We ran SOGGA on the neutral Ta self-interstitial in TaNiTe2 (space group Pmna) (relative to the pure elements, supercell of 32 atoms) (remark: doubtful: it includes the strain energy of another functional's geometry) and found that its E_form is 2.0 eV. When a neutral Ni antisite on the Rh site (site 1 of 3) in Rh5Ni2 (space group I4/mmm) (Ni-rich limit, 35-atom supercell) is calculated with r2SCAN (remark: doubtful), the E_form is 0.3 eV. We ran rVV10 on a neutral vacancy on the I sublattice (site 3 of 3) in Mg2BrI3 (space group Pm) (relative to the pure elements, supercell of 24 atoms) and found that its E_form is 3.6 eV. When a neutral Br vacancy in Rb2CdCl2Br2 (space group I4/mmm) (35-atom cell, from the pure elements) is calculated with r2SCAN, the E_form is 3.4 eV. We ran r2SCAN on a neutral Na-on-Lu antisite in NaCaLuH6 (space group P-6) (54-atom cell, from the pure elements) and found that its E_form is 7.3 eV. We ran PBEsol on a neutral Te-on-I antisite in Cs2TeCl4I2 (space group I4/m) (36-atom cell, from the pure elements) and found that its E_form is 2.1 eV. We ran rVV10 on a neutral vacancy on the Ni sublattice in NbIrNi4 (space group F-43m) (relative to the pure elements, supercell of 24 atoms) (remark: doubtful: it includes the strain energy of another functional's geometry) and found that its E_form is 0.7 eV. When a neutral Au vacancy (site 1 of 4) in AuInSn (space group Cm) (36-atom cell, from the pure elements) is calculated with HSE06 (remark: doubtful: it includes the strain energy of another functional's geometry), the E_form is 1.1 eV. When a neutral Ti antisite on the Au site in Ti3AuC (space group Cmcm) (relative to the pure elements, supercell of 30 atoms) is calculated with rev-vdW-DF2 (remark: doubtful: it includes the strain energy of another functional's geometry), the E_form is 1.7 eV. When a neutral Y antisite on the La site in LaYBi2 (space group R-3m) (relative to the pure elements, supercell of 28 atoms) is calculated with MACE-MPA-0 (machine-learned potential), the E_form is 0.4 eV. When a neutral vacancy on the Sc sublattice (site 1 of 2) in Y4Sc3InN8 (space group P2/m) (relative to the pure elements, supercell of 32 atoms) is calculated with vdW-DF-cx (remark: doubtful: it includes the strain energy of another functional's geometry), the E_form is 10.1 eV. When a neutral Pd antisite on the Ge site (next to 4 Ni, 4 Pd and 1 Rh) in RhPdNi2Ge2 (space group P4mm) (relative to the pure elements, supercell of 24 atoms) is calculated with r2SCAN, the E_form is 2.9 eV. When a neutral Pt vacancy (next to 5 Al, 3 Cu and 3 Pt) in Pt4Cu3Al3 (space group P3m1) (30-atom cell, from the pure elements) is calculated with PBEsol, the E_form is 2.3 eV. We ran r2SCAN on a neutral Fe vacancy (site 1 of 3) in Sr4Fe3IrSi4 (space group P-4m2) (24-atom cell, from the pure elements) and found that its E_form is 0.9 eV. We ran MS-PBEl on a neutral Ta-on-Mo antisite (next to 4 Mo and 4 Ta) in Ta5Mo3 (space group Pmm2) (32-atom cell, Mo-rich) (remark: doubtful: it includes the strain energy of another functional's geometry) and found that its E_form is 0.3 eV. When a neutral Pt vacancy (site 4 of 4) in Mn2Pt9Sn (space group P4/mmm) (24-atom cell, from the pure elements) is calculated with r2SCAN, the E_form is 1.0 eV.